PBEsol run on Sr2TiNbO6 [P4/mmm] finished: lattice constant a = 3.959 Å, lattice constant c = 7.923 Å, density = 5.510 g/cm³, mean distance to the nearest neighbour = 2.124 Å, shortest distance from Ti to its first shell of neighbours = 1.971 Å, longest distance from Ti to its first shell of neighbours = 1.979 Å
PBEsol run on ZrN [#194], started as P-3m1 (remark: doubtful) finished: mean Fermi velocity = 4.724 10⁵ m/s
r2SCAN+rVV10 run on ordered Mg0.75Cd0.25 [#221], on the lattice of Mg3Tm finished: bulk modulus = 19 GPa
MACE-MPA-0 (machine-learned potential) run on CoAg [P-6m2] finished: elastic constant C44 = 34.65 GPa, Poisson's ratio (Hill average) = 0.343, longitudinal speed of sound in a polycrystal = 4.583 km/s, transverse speed of sound in a polycrystal = 2.240 km/s, elastic Debye temperature = 305.7 K
PET-MAD-S 1.6 (machine-learned potential) run on W2NbMoGe2Si6 [#6], -2% biaxial strain in the (001) plane finished: energy relative to the unstrained cell = 14.47 meV/atom, mean in-plane stress, positive in tension = -8.767 GPa
LDA (VWN) run on AlS, 2D slab finished: calculated band gap = 1.73 eV
PBEsol run on ScTaO4 [#115] finished: lowest optical phonon at the zone centre (negative if imaginary) = -128.7 cm⁻¹
PET-OMat-S+D3(BJ) (machine-learned potential) run on ScAsSe2Te [#160] finished: lowest optical phonon at the zone centre (negative if imaginary) = 53.87 cm⁻¹
PBE run on GeSi2O6 [#5], -0.8% uniaxial strain along [001] (remark: doubtful) finished: shortest distance from Ge to its first shell of neighbours = 1.752 Å, longest distance from Ge to its first shell of neighbours = 1.754 Å
PET-OMat-S (machine-learned potential) run on BaMg4 [#139] finished: lowest optical phonon at the zone centre (negative if imaginary) = 86.26 cm⁻¹
PET-OMAD-S (machine-learned potential) run on W2CrO9 [P-3m1] (remark: without LO-TO splitting) finished: highest zone-center phonon frequency = 1009 cm⁻¹
PBE0@PBE run on InAl2P3 [I-4m2] finished: calculated band gap = 2.88 eV